MnSe in F-43m, non-spin-polarized
functional: GGA-PBE
remark: doubtful: it includes the strain energy of another functional's geometry
energy relative to the ferromagnetic start: 917.8 meV per Mn atom

HfCoPt6 in P4/mmm
functional: SevenNet-l3i5 (machine-learned potential)
bulk modulus: 236 GPa

Ti₃TaCo₁₂ in R-3m
functional: EAM (force field)
lowest optical phonon at the zone centre (negative if imaginary): 79.22 cm⁻¹

hawleyite (CdS), (001) in-plane biaxial strain of +1%
functional: GGA-PBE
density: 4.584 g/cm³
mean distance to the nearest neighbour: 2.571 Å
shortest distance from S to its first shell of neighbours: 2.571 Å
longest distance from S to its first shell of neighbours: 2.571 Å
strain normal to the (001) plane: -1.423 %
experiment: unstrained CdS (cubic, F-43m): density 4.82 g/cm³